Relaxed structures from a DFT study of these cases:
- the reaction Si* + F* + iPrOH(g) → Si(OiPr)* + HF(g) at a top Si atom (originally bonded to 3 N and 1 F) on β-Si3N4(0001) with 6.0 F and 6.0 NH per nm²
- a top Si atom (originally bonded to 3 N and 1 F) carrying 1 OiPr (the surface has 1 F fewer) on β-Si3N4(0001) with 6.0 F and 6.0 NH per nm²

They can include metastable forms and reference structures, such as a clean host or a free molecule. Learned potentials proposed many of the starting structures, and made any amorphous part.

A slab (C3F8H34N60OSi45), relaxed in r2SCAN+rVV10 with the first 60 atoms held:
151
Lattice="13.1581 0 0 -6.5791 11.3953 0 0 0 27.5" pbc="T T F"
H 10.907 0.976 6
H 6.859 1.361 6
H 1.971 1.461 6
H 4.328 4.775 6
H 0.28 5.159 6
H 8.55 5.26 6
H -2.251 8.573 6
H 6.859 8.958 6
H 1.971 9.058 6
H 4.546 1.866 6.36
H -0.657 2.727 6.36
H 9.269 3.005 6.359
H -2.033 5.664 6.36
H 5.922 6.525 6.36
H 2.689 6.803 6.359
H 4.546 9.463 6.36
H -0.657 10.323 6.36
H -3.89 10.602 6.359
N 8.772 0 7.197
Si 10.487 0.212 7.197
Si 7.731 1.379 7.197
Si 1.52 2.207 7.197
N -0.203 2.392 7.197
N 4.609 2.426 7.197
N 8.752 2.779 7.197
N 2.193 3.798 7.197
Si 3.908 4.011 7.197
Si 1.152 5.177 7.197
Si 8.099 6.006 7.197
N -1.97 6.225 7.197
N 6.376 6.191 7.197
N 2.173 6.577 7.197
N -4.386 7.597 7.197
Si -2.672 7.809 7.197
Si 7.731 8.975 7.197
Si 1.52 9.804 7.197
N -0.203 9.989 7.197
N 4.609 10.023 7.197
N -4.406 10.375 7.197
N 4.386 0 8.649
N 10.985 1.02 8.649
N 1.97 1.372 8.649
N 6.783 1.406 8.649
Si 5.059 1.591 8.649
Si -1.152 2.42 8.649
Si 9.251 3.586 8.649
N -2.193 3.799 8.649
N 4.406 4.818 8.649
N 0.203 5.205 8.649
N 8.549 5.171 8.649
Si -1.52 5.389 8.649
Si 5.427 6.218 8.649
Si 2.672 7.384 8.649
N 4.386 7.597 8.649
N -2.173 8.617 8.649
N 1.97 8.969 8.649
N 6.782 9.003 8.649
Si 5.059 9.188 8.649
Si -1.152 10.017 8.649
Si -3.908 11.183 8.649
N 8.773 0.001 10.105
Si 10.489 0.203 10.092
Si 7.739 1.385 10.092
Si 1.511 2.208 10.099
N -0.218 2.388 10.103
N 4.624 2.418 10.101
N 8.755 2.794 10.103
N 2.193 3.797 10.106
Si 3.909 4 10.092
Si 1.159 5.182 10.092
Si 8.089 6.009 10.092
N -1.96 6.215 10.103
N 6.36 6.185 10.104
N 2.176 6.592 10.104
N -4.386 7.596 10.103
Si -2.67 7.8 10.092
Si 7.738 8.981 10.091
Si 1.51 9.809 10.091
N -0.218 9.985 10.104
N 4.62 10.012 10.104
N -4.401 10.388 10.102
N 10.953 1.03 11.536
N 1.993 1.395 11.545
N 6.794 1.374 11.536
N 4.372 4.827 11.536
N 0.211 5.173 11.534
N 8.572 5.196 11.536
N -2.21 8.628 11.537
N 1.994 8.997 11.536
N 6.788 8.954 11.533
Si 5.077 1.592 11.567
Si -1.16 2.411 11.569
Si 9.243 3.602 11.569
Si -1.505 5.389 11.569
Si 5.416 6.205 11.57
Si 2.661 7.401 11.57
Si 5.075 9.183 11.568
Si -1.164 10.007 11.569
Si -3.913 11.196 11.569
N 4.388 0.004 11.666
N -2.195 3.8 11.671
N 4.382 7.596 11.676
N -0.142 2.371 12.943
N 4.616 2.503 12.942
N 8.687 2.744 12.945
N 6.437 6.15 12.946
N -1.97 6.301 12.943
N 2.099 6.547 12.945
N -0.143 9.952 12.945
N 4.613 10.097 12.944
N -4.466 10.329 12.933
Si 10.464 0.23 12.978
Si 7.724 1.352 12.982
Si 1.552 2.204 13.004
Si 3.882 4.028 12.977
Si 1.146 5.148 12.977
Si 8.124 6.015 12.979
Si -2.696 7.832 12.983
Si 7.728 8.946 12.976
Si 1.544 9.817 12.98
N 8.772 0.002 13.134
N 2.191 3.803 13.135
N 8.77 7.594 13.132
H 4.516 1.935 13.775
H -0.618 2.635 13.797
H 9.122 3.035 13.812
H -1.945 5.777 13.809
H 5.969 6.384 13.813
H 2.545 6.828 13.809
H 4.612 9.563 13.804
H -0.611 10.194 13.809
H -4.216 10.78 13.806
F 10.928 1.065 14.259
O 2.092 1.348 14.291
F 6.771 1.328 14.259
F 4.34 4.873 14.254
F 0.189 5.122 14.258
F 8.622 5.197 14.256
F -2.228 8.656 14.265
F 6.778 8.943 14.259
F 2.046 9 14.256
H 0.01 0.411 15.598
C 1.725 1.72 15.64
H 1.136 2.648 15.604
H 3.557 2.811 15.987
C 0.882 0.604 16.223
H -5.111 11.08 16.291
H 3.628 1.088 16.411
C 2.997 1.98 16.419
H 0.542 0.867 17.227
H 2.768 2.229 17.456

A slab (C3F8H34N60OSi45), relaxed in r2SCAN+rVV10 with the first 60 atoms held:
151
Lattice="13.1581 0 0 -6.5791 11.3953 0 0 0 27.5" pbc="T T F"
H 10.907 0.976 6
H 6.859 1.361 6
H 1.971 1.461 6
H 4.328 4.775 6
H 0.28 5.159 6
H 8.55 5.26 6
H -2.251 8.573 6
H 6.859 8.958 6
H 1.971 9.058 6
H 4.546 1.866 6.36
H -0.657 2.727 6.36
H 9.269 3.005 6.359
H -2.033 5.664 6.36
H 5.922 6.525 6.36
H 2.689 6.803 6.359
H 4.546 9.463 6.36
H -0.657 10.323 6.36
H -3.89 10.602 6.359
N 8.772 0 7.197
Si 10.487 0.212 7.197
Si 7.731 1.379 7.197
Si 1.52 2.207 7.197
N -0.203 2.392 7.197
N 4.609 2.426 7.197
N 8.752 2.779 7.197
N 2.193 3.798 7.197
Si 3.908 4.011 7.197
Si 1.152 5.177 7.197
Si 8.099 6.006 7.197
N -1.97 6.225 7.197
N 6.376 6.191 7.197
N 2.173 6.577 7.197
N -4.386 7.597 7.197
Si -2.672 7.809 7.197
Si 7.731 8.975 7.197
Si 1.52 9.804 7.197
N -0.203 9.989 7.197
N 4.609 10.023 7.197
N -4.406 10.375 7.197
N 4.386 0 8.649
N 10.985 1.02 8.649
N 1.97 1.372 8.649
N 6.783 1.406 8.649
Si 5.059 1.591 8.649
Si -1.152 2.42 8.649
Si 9.251 3.586 8.649
N -2.193 3.799 8.649
N 4.406 4.818 8.649
N 0.203 5.205 8.649
N 8.549 5.171 8.649
Si -1.52 5.389 8.649
Si 5.427 6.218 8.649
Si 2.672 7.384 8.649
N 4.386 7.597 8.649
N -2.173 8.617 8.649
N 1.97 8.969 8.649
N 6.782 9.003 8.649
Si 5.059 9.188 8.649
Si -1.152 10.017 8.649
Si -3.908 11.183 8.649
N 8.773 0 10.104
Si 10.489 0.203 10.092
Si 7.738 1.385 10.091
Si 1.511 2.206 10.104
N -0.218 2.387 10.105
N 4.622 2.417 10.101
N 8.756 2.792 10.103
N 2.194 3.796 10.104
Si 3.909 4 10.091
Si 1.16 5.181 10.09
Si 8.089 6.009 10.092
N -1.963 6.213 10.102
N 6.361 6.186 10.104
N 2.178 6.59 10.103
N -4.386 7.596 10.104
Si -2.67 7.799 10.092
Si 7.739 8.982 10.09
Si 1.509 9.809 10.091
N -0.219 9.986 10.104
N 4.62 10.013 10.104
N -4.403 10.39 10.103
N 10.952 1.029 11.536
N 6.791 1.371 11.534
N 4.372 4.829 11.533
N 0.21 5.173 11.53
N 8.573 5.192 11.534
N -2.209 8.625 11.536
N 1.994 8.996 11.535
N 6.788 8.955 11.531
N 1.986 1.395 11.557
Si 5.075 1.591 11.568
Si -1.157 2.408 11.573
Si 9.245 3.598 11.569
Si -1.505 5.387 11.568
Si 5.417 6.205 11.569
Si 2.663 7.4 11.569
Si 5.075 9.185 11.569
Si -1.166 10.006 11.57
Si -3.919 11.199 11.572
N 4.383 0.003 11.672
N -2.193 3.798 11.674
N 4.384 7.597 11.676
N 4.62 2.508 12.94
N 8.685 2.741 12.943
N 6.437 6.146 12.945
N -1.968 6.299 12.942
N 2.101 6.547 12.943
N -0.144 9.948 12.945
N 4.615 10.101 12.945
N -4.467 10.315 12.93
Si 10.459 0.231 12.976
Si 7.721 1.35 12.98
Si 1.553 2.201 13.03
N -0.143 2.365 12.954
Si 3.879 4.029 12.973
Si 1.147 5.148 12.97
Si 8.124 6.007 12.98
Si -2.696 7.828 12.98
Si 7.726 8.932 12.971
Si 1.542 9.814 12.978
N 2.189 3.804 13.122
N 8.771 7.585 13.133
N 2.189 11.394 13.13
H 4.513 1.939 13.772
H -0.623 2.65 13.798
H 9.119 3.031 13.81
H -1.946 5.774 13.807
H 5.969 6.379 13.812
H 2.543 6.828 13.809
H 4.618 9.568 13.806
H -0.612 10.19 13.81
H -4.126 10.705 13.8
F 0.186 5.133 14.248
F 10.907 1.075 14.256
O 2.143 1.349 14.29
F 6.769 1.325 14.258
F 4.333 4.872 14.254
F 8.62 5.188 14.256
F -2.235 8.66 14.26
F 6.769 8.915 14.251
F 2.045 8.998 14.255
H -0.222 0.865 15.53
C 1.867 1.385 15.706
H -5.727 10.868 15.674
H 0.787 3.263 15.796
C 0.681 0.493 16.017
H 2.536 3.43 15.983
H 2.766 0.962 16.168
C 1.679 2.799 16.221
H 0.507 0.467 17.094
H 1.558 2.773 17.305

A slab (C3F8H34N60OSi45), relaxed in r2SCAN+rVV10 with the first 60 atoms held:
151
Lattice="13.1581 0 0 -6.5791 11.3953 0 0 0 27.5" pbc="T T F"
H 10.907 0.976 6
H 6.859 1.361 6
H 1.971 1.461 6
H 4.328 4.775 6
H 0.28 5.159 6
H 8.55 5.26 6
H -2.251 8.573 6
H 6.859 8.958 6
H 1.971 9.058 6
H 4.546 1.866 6.36
H -0.657 2.727 6.36
H 9.269 3.005 6.359
H -2.033 5.664 6.36
H 5.922 6.525 6.36
H 2.689 6.803 6.359
H 4.546 9.463 6.36
H -0.657 10.323 6.36
H -3.89 10.602 6.359
N 8.772 0 7.197
Si 10.487 0.212 7.197
Si 7.731 1.379 7.197
Si 1.52 2.207 7.197
N -0.203 2.392 7.197
N 4.609 2.426 7.197
N 8.752 2.779 7.197
N 2.193 3.798 7.197
Si 3.908 4.011 7.197
Si 1.152 5.177 7.197
Si 8.099 6.006 7.197
N -1.97 6.225 7.197
N 6.376 6.191 7.197
N 2.173 6.577 7.197
N -4.386 7.597 7.197
Si -2.672 7.809 7.197
Si 7.731 8.975 7.197
Si 1.52 9.804 7.197
N -0.203 9.989 7.197
N 4.609 10.023 7.197
N -4.406 10.375 7.197
N 4.386 0 8.649
N 10.985 1.02 8.649
N 1.97 1.372 8.649
N 6.783 1.406 8.649
Si 5.059 1.591 8.649
Si -1.152 2.42 8.649
Si 9.251 3.586 8.649
N -2.193 3.799 8.649
N 4.406 4.818 8.649
N 0.203 5.205 8.649
N 8.549 5.171 8.649
Si -1.52 5.389 8.649
Si 5.427 6.218 8.649
Si 2.672 7.384 8.649
N 4.386 7.597 8.649
N -2.173 8.617 8.649
N 1.97 8.969 8.649
N 6.782 9.003 8.649
Si 5.059 9.188 8.649
Si -1.152 10.017 8.649
Si -3.908 11.183 8.649
Si 10.49 0.203 10.093
Si 7.739 1.382 10.091
Si 1.511 2.204 10.108
N -0.218 2.387 10.102
N 4.621 2.415 10.106
N 8.752 2.792 10.102
N 2.193 3.794 10.104
Si 3.906 4.001 10.088
Si 1.16 5.18 10.092
Si 8.089 6.01 10.092
N -1.96 6.213 10.103
N 6.361 6.188 10.103
N 2.176 6.59 10.102
N -4.385 7.597 10.106
Si -2.668 7.798 10.091
Si 7.741 8.984 10.091
Si 1.511 9.806 10.092
N -0.217 9.984 10.104
N 4.621 10.012 10.104
N -4.401 10.392 10.101
N 2.194 11.394 10.105
N 10.948 1.031 11.536
N 6.794 1.365 11.537
N 4.364 4.835 11.526
N 0.213 5.167 11.534
N 8.568 5.193 11.535
N -2.202 8.619 11.537
N 1.996 8.992 11.536
N 6.793 8.968 11.534
N 1.993 1.395 11.56
Si 5.077 1.587 11.569
Si -1.162 2.413 11.567
Si 9.242 3.6 11.566
Si -1.502 5.385 11.569
Si 5.415 6.206 11.566
Si 2.664 7.394 11.57
Si 5.076 9.185 11.569
Si -1.161 10 11.57
Si -3.913 11.201 11.567
N 10.958 3.801 11.663
N 4.385 7.598 11.674
N -2.19 11.393 11.674
N -0.148 2.385 12.933
N 4.63 2.511 12.941
N 8.687 2.741 12.943
N 6.436 6.152 12.943
N -1.964 6.295 12.947
N 2.107 6.531 12.941
N -0.138 9.946 12.946
N 4.615 10.097 12.945
N -4.438 10.304 12.925
Si 10.469 0.23 12.979
Si 7.733 1.344 12.976
Si 1.538 2.188 13.047
Si 3.881 4.031 12.966
Si 1.149 5.13 12.978
Si 8.122 6.007 12.981
Si -2.694 7.821 12.979
Si 7.732 8.935 12.972
Si 1.549 9.81 12.98
N 2.2 3.787 13.131
N 8.773 7.583 13.138
N 2.197 11.391 13.138
H 4.858 2.076 13.825
H -0.629 2.526 13.811
H 9.139 3.019 13.805
H -1.937 5.768 13.811
H 5.969 6.4 13.806
H 2.543 6.817 13.808
H 4.643 9.574 13.811
H -0.606 10.177 13.813
H -3.942 10.539 13.774
F 4.357 4.874 14.239
F 10.925 1.068 14.258
F 6.77 1.326 14.255
F 0.198 5.124 14.259
F 8.613 5.185 14.257
F -2.241 8.67 14.255
F 6.778 8.927 14.253
F 2.046 8.991 14.256
O 1.802 1.341 14.394
H 3.68 0.703 14.949
C 2.757 1.084 15.418
H 3.513 3.123 15.603
H -4.665 10.5 15.758
C 3.072 2.337 16.213
C 2.177 0.004 16.316
H 2.152 2.729 16.653
H 1.268 0.376 16.792
H 3.769 2.101 17.019
H -3.685 11.127 17.092
